Simulation summary

| Formula | Space group | Method | Result |
|---|---|---|---|
| orthorhombic Ba3CdO4 | Cmmm, #65 | hybrid DFT (HSE06) | calculated band gap 3.00 eV |
| hexagonal MgAg5 | P-62m, #189 | r2SCAN+D3(BJ) | density of states within about 0.2 eV of the Fermi level 0.267 states/eV per atom |